Computed values

Q: What does r²SCAN give for Pb<sub>4</sub>SnTe<sub>5</sub>(110) (space group I4/mmm) (film thickness 9.6 Å)?
A: The ionization potential (IP) is 4.53 eV.

Task: estimate the r2SCAN+rVV10 result for At<sub>3</sub>CsK<sub>2</sub>(10-10) (space group P-3m1) (film thickness 9.0 Å).
Answer: ionization potential (IP) 4.63 eV

Q: What does HSE12 give for AsNaS<sub>2</sub>(001) (space group C2/c) (film thickness 5.5 Å)?
A: The ionization potential (IP) is 5.91 eV.

Q: What does GGA-PBEsol give for Cu<sub>2</sub>O<sub>3</sub>Zn(100) (space group Pmmn) (film thickness 3.9 Å)?
A: The ionization potential (IP) is 5.61 eV.

Q: What does r²SCAN give for ordered Cd<sub>0.2</sub>Zn<sub>0.8</sub>S(100) (space group Imm2) (film thickness 7.7 Å)?
A: The ionization potential (IP) is 6.32 eV.

Q: What does LDA give for lithium chloride(001) (space group P4<sub>2</sub>/mnm) (film thickness 11.8 Å)?
A: The ionization potential (IP) is 7.58 eV.

Q: What does HSE12 give for an isolated sheet of ordered Cd<sub>0.5</sub>Hg<sub>0.5</sub>Te (space group P2<sub>1</sub>/c) (1-layer)?
A: The ionization potential (IP) is 6.03 eV.

Task: estimate the r2SCAN+D3(BJ) result for a sheet of ScTeI (space group P3m1) (1 layer) (remark: doubtful).
Answer: ionization potential (IP) 5.33 eV

Q: What does r²SCAN give for Cs<sub>2</sub>NiPo<sub>2</sub>(010) (space group Immm) (film thickness 8.4 Å)?
A: The ionization potential (IP) is 3.33 eV.

Q: What does r²SCAN give for ordered PbSe<sub>0.5</sub>Te<sub>0.5</sub>(100) (space group Pmmn) (film thickness 4.4 Å)?
A: The ionization potential (IP) is 4.69 eV.

Task: estimate the HSE06+D3(BJ) result for an isolated sheet of Ga<sub>6</sub>S<sub>2</sub>SeTe<sub>3</sub> (space group Cm) (1-layer) (remark: doubtful).
Answer: ionization potential (IP) 5.69 eV

Task: estimate the r2SCAN+D3(BJ)-ATM result for the (001) surface of KCuS (space group Pnma) (12.4 Å film).
Answer: ionization potential (IP) 3.87 eV

Q: What does r²SCAN give for CsNa<sub>2</sub>S<sub>4</sub>Ta(100) (space group I-42m) (film thickness 3.6 Å)?
A: The ionization potential (IP) is 5.79 eV.

Task: estimate the rev-vdW-DF2 result for an isolated sheet of ordered PtS<sub>0.5</sub>SeTe<sub>0.5</sub> (space group P2<sub>1</sub>) (1-layer) (remark: doubtful).
Answer: ionization potential (IP) 5.63 eV

Q: What does HISS give for the (11-20) surface of BaV2F6 (space group P-31m) (8.3 Å film) (remark: not the ground state)?
A: The ionization potential (IP) is 5.33 eV.

Task: estimate the HSEsol result for AgSe<sub>2</sub>Y(001) (space group P-42<sub>1</sub>m) (film thickness 12.8 Å).
Answer: ionization potential (IP) 5.82 eV

Q: What does HSE06+D3 give for an isolated sheet of I<sub>4</sub>InLiO<sub>12</sub> (space group P-1) (number of layers: 2)?
A: The ionization potential (IP) is 7.80 eV.

Task: estimate the r²SCAN result for BaGeNi(001) (space group Cmce) (film thickness 3.9 Å).
Answer: ionization potential (IP) 4.28 eV

In the lab, PbTe (Fm-3m) shows an ionisation energy of 5 eV (photoemission threshold).
Task: estimate the HSE06 result for lead telluride(11-20) (space group P6<sub>3</sub>/mmc) (film thickness 13.5 Å).
Answer: ionization potential (IP) 4.71 eV

Task: estimate the r²SCAN result for ordered Hg<sub>0.2</sub>Zn<sub>0.8</sub>S<sub>0.8</sub>Se<sub>0.2</sub>(100) (space group Imm2) (film thickness 5.8 Å).
Answer: ionization potential (IP) 5.85 eV

Task: estimate the AM05 result for F<sub>8</sub>SiZn<sub>2</sub>(010) (space group C2/m) (film thickness 9.7 Å).
Answer: ionization potential (IP) 8.12 eV

Q: What does PBEsol+D3(BJ) give for copper germanium selenide(110) (space group Cmc2<sub>1</sub>) (film thickness 11.7 Å)?
A: The ionization potential (IP) is 4.97 eV.

Q: What does BEEF-vdW give for the (111) surface of vacancy-ordered double perovskite Rb2ZrCl6 (space group Fm-3m) (11.7 Å film)?
A: The ionization potential (IP) is 7.27 eV.

Task: estimate the LDA result for ordered Cd<sub>0.5</sub>Hg<sub>0.5</sub>S<sub>0.5</sub>Se<sub>0.5</sub>(11-20) (space group P3m1) (film thickness 8.5 Å).
Answer: ionization potential (IP) 5.87 eV

Q: What does HISS give for a (11-20) film of SrBiO3 (about 12 Å thick (on the ordered crystal's own axes), with S for the outermost O)?
A: The ionization potential (IP) is 7.09 eV.

Q: What does v2-sregTM give for the (100) surface of Cs2YbCl4 (space group I4/mmm) (5.3 Å film) (remark: 4f levels left out)?
A: The ionization potential (IP) is 6.43 eV.

Q: What does r2SCAN+D3(BJ) give for an isolated sheet of Al<sub>2</sub>Te<sub>5</sub> (space group C2/m) (1-layer)?
A: The ionization potential (IP) is 5.14 eV.

Task: estimate the HLE17 result for a sheet of Zr4S7Se.
Answer: ionization potential (IP) 8.01 eV

Q: What does GGA-PBEsol give for CsF<sub>6</sub>HgLi(11-20) (space group P312) (film thickness 5.5 Å) (remark: doubtful: the cells may differ in a second way, such as a distortion that only some of them made, so their differences needn't come from the stated change)?
A: The ionization potential (IP) is 7.70 eV.

Task: estimate the rVV10 result for H<sub>6</sub>PtRb<sub>2</sub>(110) (space group Fm-3m) (film thickness 6.0 Å).
Answer: ionization potential (IP) 5.49 eV

Task: estimate the LDA result for ordered InP<sub>0.25</sub>As<sub>0.75</sub>(010) (space group Cm) (film thickness 8.5 Å).
Answer: ionization potential (IP) 5.10 eV

Task: estimate the r²SCAN result for a (010) film of Rb2NiS2 (about 11 Å thick (on the ordered crystal's own axes), with Se for the outermost S).
Answer: ionization potential (IP) 3.67 eV